DFT results

Task: estimate the hybrid DFT (HSE06) result for Al3Ru (P6_3/mmc, hexagonal).
Answer: atomic volume 15.1 A^3/atom